First-principles data

| Crystal | Space group | Case | Functional | Remark | Result | lab value |
|---|---|---|---|---|---|---|
| rutile VO2 (001) | P4_2/mnm | 5.6 Å film | LDA | - | surface energy 1.67 J/m² | - |
| rhombohedral Ti2PtNiGe2 | R3m | - | MACE-MPA-0 (machine-learned potential) | - | volume 16.7 Å³ per atom | - |
| chalcopyrite CuGaS2 | - | - | PBE+D3 | doubtful: it includes the strain energy of another functional's geometry | formation energy -0.72 eV per atom | - |
| orthorhombic Hf3P2SeS2 | Amm2 | - | PBE | doubtful: the cell and its end members may not have kept one structure | energy of mixing from Hf3P2S3 and Hf3P2Se3 in the P-62m structure 0.216 meV/atom | - |
| trigonal W2S3Se | P-3m1 | neutral Se_S defect (site 2 of 3), 36-atom cell, from the pure elements | r²SCAN | doubtful: it includes the strain energy of another functional's geometry | formation energy 0.48 eV | - |
| cubic Hf4CN3 | Pm-3m | neutral V_Hf defect (next to 6 N), 32-atom cell | r²SCAN | - | density of states within about 0.4 eV of the Fermi level 0.210 states/eV per atom | - |
| body-centered cubic Nb (311) | - | 5.5 Å film | LDA (VWN) | doubtful: it includes the strain energy of another functional's geometry | surface energy 2.88 J/m² | Nb (Im-3m): mean surface energy = 2.1 J/m² (high temperature, printed temperature unit doubtful) |
| B1 TiC (001) | - | 10.7 Å film | LDA | doubtful: it includes the strain energy of another functional's geometry | surface energy 2.09 J/m² | TiC (Fm-3m): mean surface energy = 1.19 J/m² (face) |
| Zn2SiO4-II | - | neutral V_Zn defect, 28-atom cell | PBEsol | - | largest spin moment on one atom 0.181 μB | - |
| orthorhombic Hf2TiZrO8 | Amm2 | - | PBEsol | - | volume 10.7 Å³ per atom | - |
| 2H-WS2 | - | neutral W_i defect, 24-atom cell | rev-vdW-DF2 | - | largest shift of a host atom 0.972 Å | - |
| orthorhombic W2GeSi3 (010) | Amm2 | 9.1 Å film | PET-OMat-S (machine-learned potential) | - | surface energy 1.85 J/m² | - |
| Al2Cu | P-3m1 | Pd substituting for Cu, 1 in 9 | r²SCAN | - | lattice constant a 2.829 Å; lattice constant c 6.204 Å; mean distance from the doped site to its 12 nearest neighbours 2.718 Å; change in volume per atom 0.478 % | - |
| rhombohedral SnMgTiTe4 | R3m | atomically thin sheet, 2 layers | r²SCAN | - | density of states within about 0.2 eV of the Fermi level 0.450 states/eV per atom; spin polarisation near the Fermi level 59.12 %; largest spin moment on one atom 0.588 μB | - |
| hexagonal ScAuGe (11-20) | P6_3mc | 6.5 Å film | r²SCAN | doubtful: it includes the strain energy of another functional's geometry | surface energy 1.45 J/m² | - |
| hexagonal La2Ru6Si3Ge | P-6m2 | - | PET-OMAD-S (machine-learned potential) | - | highest zone-centre vibration of the computed cell 436.9 cm⁻¹ | - |